Formula  Space group  System  Method  Remark  Result
(110) Ir4Co5 surface  I4/mmm  11.0 Å thin film  DFT (LDA)  doubtful: it includes the strain energy of another functional's geometry  surface energy 3.42 J/m2
Mg6AuGa  I4/mmm  -  PET-MAD-S 1.6 (machine-learned potential)  -  bulk elastic modulus 43 GPa
InBiS  C2/m  -  optB88-vdW  doubtful: it includes the strain energy of another functional's geometry  E_f -0.40 eV per atom
Rb2AgCrCl6  P1  -  DFT-PBEsol  -  total spin moment ms of the cell 9 μ_B; largest local spin magnetic moment μ_spin 2.768 μ_B